We ran PBEsol ΔSCF on r2SCAN geometries on a magnesium substitutional on gallium complexed with a silicon substitutional on gallium in gallium arsenide (GaAs) (charge 0, atom: As with 1 Si at 2.35 Å, 2 Ga at 2.46 Å and 1 Mg at 2.57 Å, 2.4 Å from the defect) (remark: such values missed their lab check; one k-point can split like atoms by about 0.3 eV) and found that its core-level As 3d binding-energy shift (relative to the perfect crystal) is -0.03 eV.
When an As atom (bonded to 1 Si at 2.52 Å, 1 Ga at 2.59 Å and 2 In at 2.63 to 2.67 Å; bonded to the added Si; 1.9 Å into the In0.5Ga0.5As from the interface) at a Ga dangling bond (backed by two As and one O) with Si in place of the Ga (charge +1; spin moment 1 μB; 0.5 Å into the In0.5Ga0.5As from the interface) in a stack of Al2O3 on cation-terminated In0.5Ga0.5As(001) is calculated with PBEsol ΔSCF on HSE06 geometries (remark: atoms' shifts narrowly missed their lab check; one small model of the interface; the alloy is an ordered stand-in; the mean of any spin-split line; the defect has rebonded away from its first site), the core-level As 3d binding-energy shift (relative to the same atom without the defect) is 0.36 eV.